Computed values

Crystal; Symmetry; System; Theory; CBM depth below vacuum [eV]
ZnFeF4; Cmmm; (100) surface, ending in F over ZnFeF2, from the bulk band edges; HSE06; 3.88